| Crystal | Symmetry | Functional | Mean bond length between the Sc site and its 8 nearest neighbours [Å] |
|---|---|---|---|
| InSc2Se4Cl | #12 | DFT (PBEsol) | 2.816 |